[DFT-r2SCAN] SrGa2Al (space group Pnma): maximum ρλ over the transport axes = 85.3 ×10⁻¹⁶ Ω m²
[DFT-r2SCAN] La6CoGa2 (space group P-62m): density of states at the Fermi energy = 1.24 per eV per atom